When the (010) face of SnSi6C (No. 8) (3.6 Å film) is calculated with PBEsol, the valence band maximum below the vacuum level is 4.76 eV.
We ran PBEsol on the (100) face of Mo2CoB2 (No. 71) (7.9 Å film) (remark: doubtful: the cells may differ in a second way, such as a distortion that only some of them made, so their differences needn't come from the stated change) and found that its surface formation energy is 4.12 J/m^2.
When neutral Mo on the Cu site (Mo_{Cu}) in MoCuAl2 (No. 123) (32-atom cell) is calculated with r2SCAN, the average DOS within approximately ±0.4 eV of the Fermi level is 0.439 states/eV per atom, the near-EF spin polarization is 21.11 % and the highest spin magnetic moment among all atomic sites is 0.624 Bohr magnetons.
When the (11-20) face of SrMgCu2Zn2 (No. 164) (6.4 Å film) is calculated with HSE06, the computed band gap is 0.00 eV.
We ran r2SCAN+D3(BJ)-ATM on a neutral Zn monovacancy (V_{Zn}) (site 3 of 3) in Zn6S2Se3Te (No. 115) (24-atom cell) (remark: doubtful: the moment doesn't fit the electron count, so bands are partly filled on this k-mesh) and found that its total spin moment ms of the cell is 0.685 Bohr magnetons and its highest spin magnetic moment among all atomic sites is 0.256 Bohr magnetons.
When neutral Ag on the Zn site (Ag_{Zn}) (14-fold site) in AgCu2Zn3 (No. 123) (24-atom cell) is calculated with HSE06 (remark: doubtful), the average DOS within approximately ±0.4 eV of the Fermi level is 0.200 states/eV per atom.
We ran vdW-DF3-opt1 on a neutral Au vacancy (site 4 of 4) in Au8Cu3 (C2/m) (33-atom cell) and found that its average DOS within approximately ±0.4 eV of the Fermi level is 0.303 states/eV per atom.
When the (100) surface of Ti2BN (Cmcm) (6.2 Å film) is calculated with SevenNet-l3i5 (machine-learned potential), the surface formation energy is 2.79 J/m^2.
We ran r2SCAN on the (010) face of Au5Cu (No. 38) (8.5 Å film) and found that its computed band gap is 0.00 eV.
We ran PET-MAD-S 1.6 (machine-learned potential) on Ca6Cu2Au (No. 162) and found that its elastic tensor component C44 is 15.22 GPa, its maximum zone-centre phonon frequency ω_max of the modelled cell is 189.3 1/cm, its Poisson's ratio νH in the Hill approximation is 0.337, its vL (polycrystal) is 3.836 km s⁻¹, its vt (polycrystal) is 1.904 km s⁻¹ and its Debye temperature from elastic constants is 198.3 K.
We ran LDA on the (110) surface of MnCo4Ga5 (P4/mmm) (4.0 Å film) and found that its average DOS within approximately ±0.2 eV of the Fermi level is 1.464 states/eV per atom, its near-EF spin polarization is -65.27 % and its highest spin magnetic moment among all atomic sites is 3.570 Bohr magnetons.
When the (110) surface of CaYPt2 (Amm2) (10.0 Å film) is calculated with HSE12s (remark: doubtful: it includes the strain energy of another functional's geometry), the surface formation energy is 0.91 J/m^2.
When the (11-20) face of ScTlGeBr6 (No. 149) (3.5 Å film) is calculated with r2SCAN, the surface formation energy is 0.16 J/m^2.
When MgY2CrB (No. 123) is calculated with AM05+SOC, the average DOS within approximately ±0.4 eV of the Fermi level is 0.913 states/eV per atom, the highest spin magnetic moment among all atomic sites is 2.555 Bohr magnetons and the maximum magnitude of the site-projected orbital moment is 0.029 Bohr magnetons.
We ran PBEsol on a Ni dopant on a Co site (Ni_{Co}) (11-fold site) in MnCo5Ge3 (No. 193) (1 in 20) (remark: not the ground state) and found that its average DOS within approximately ±0.4 eV of the Fermi level is 1.026 states/eV per atom, its near-EF spin polarization is -14.97 %, its total spin moment ms of the cell is 14.7 Bohr magnetons and its highest spin magnetic moment among all atomic sites is 2.422 Bohr magnetons.
We ran HSE06 on the (010) face of InAuAs2 (No. 12) (5.5 Å film) (remark: doubtful) and found that its average DOS within approximately ±0.2 eV of the Fermi level is 0.247 states/eV per atom.
We ran BEEF-vdW on a Gd dopant on an In site (Gd_{In}) in zinc-blende indium antimonide (25% Gd) and found that its computed max. energy gap near EF is 0.517 eV and its computed E_gap (HOMO-LUMO) is 0.517 eV. As measured, undoped InSb (sphalerite, F-43m) has a band gap of 0.17 eV (300 K, direct).
When Zr2Nb3Fe (No. 166) is calculated with MACE-MPA-0 (machine-learned potential) (remark: doubtful: it relaxed to a cell whose proportions differ from the given one's by over 8%), the GH is 45.73 GPa, the isotropic Young's modulus in the Voigt–Reuss–Hill (VRH) scheme is 123.5 GPa, the elastic tensor component C11 is 217.6 GPa, the elastic tensor component C12 is 123.8 GPa, the elastic tensor component C13 is 104.7 GPa and the elastic tensor component C33 is 158.7 GPa.
When the (110) face of Hf2MnRh (No. 123) (6.7 Å film) is calculated with PBEsol, the total magnetic moment per atom is 0.34 Bohr magnetons per atom.
When a Sn dopant on a Bi site (Sn_{Bi}) in LaBiAl2O6 (No. 146) (1 in 4) is calculated with r2SCAN, the total spin moment ms of the cell is 1 Bohr magnetons and the highest spin magnetic moment among all atomic sites is 0.234 Bohr magnetons.
When the (110) face of K2MnH6 (No. 225) (8.6 Å film) is calculated with HSE06, the total magnetic moment per atom is 0.33 Bohr magnetons per atom.
When the (100) face of Mg2LaSnGe (No. 107) (13.2 Å film) is calculated with r2SCAN, the average DOS within approximately ±0.2 eV of the Fermi level is 0.556 states/eV per atom.
We ran PBEsol on the (110) face of FeCoPt (No. 107) (5.7 Å film) and found that its workfunction is 5.15 eV.
We ran HSE06 on the (11-20) surface of V3AgS6 (R-3) (10.9 Å film) (remark: doubtful) and found that its conduction band minimum below the vacuum level is 5.83 eV.